- Cu (No. 225), [1-12]-oriented step edge on the (110) face, no reconstruction, monolayer-high: r2SCAN+rVV10 on rescaled PBEsol geometries (remark: this method missed its lab check; not converged with the slab's thickness or the k-mesh; sensitive to numerical error, as the lowest step costs so little) ratio of this step's formation energy per unit length to that of the step along [1-10] 5.72